Calculated properties

At the r2SCAN level, NaTa7Sn2C6 (P-3m1) shows a bulk elastic modulus of 175 GPa.
At the r2SCAN level, interstitial He in half-Heusler ZrIrAs shows a He–host binding energy for a single guest atom of -0.98 eV, a volume change on inserting one He atom of 2.3 Å³ and a change in total magnetization of the cell upon insertion of one He atom of 0.00 Bohr magnetons.